orthorhombic RbBaNbO4 (Pnma) by r²SCAN → atomic volume 19 Å3/atom
NaScGeS4 (Pnma) by G₀W₀@r²SCAN → calculated minimum direct gap minus fundamental gap from G0W0, excluding exciton binding 0.00 eV
TiF4 (P21/c) by r²SCAN+rVV10 → atomic volume 12 Å3/atom
monoclinic Ba3Ni3As4 (C2/m) by r²SCAN → density ρ 5.96 g/cm^3, E_compound − E_competing phases 24 meV/atom, cohesive energy per atom 4.04 eV per atom, DOS(EF) 0.54 per eV per atom